## TaFe$_4$Zn in F$\bar{4}$3m, No. 216, molybdenum at the tantalum position, 1 in 4
PBEsol results
remark: doubtful
ΔE$_{sub}$: 1.0 eV

## PdIn in Pm$\bar{3}$m, No. 221, yttrium at the indium position, 1 in 16
PBEsol results
ΔE$_{sub}$: -1.1 eV

## LiTl$_4$F$_5$ in I4/m, No. 87, chlorine at the fluorine position (2-fold site), 1 in 15
HSE06 results
remark: doubtful: it includes the strain energy of another functional's geometry
ΔE$_{sub}$: 2.5 eV

## Sc$_3$GaO$_6$ in R$\bar{3}$, No. 148, cadmium at the scandium position, 1 in 12
PBEsol results
ΔE$_{sub}$: 8.2 eV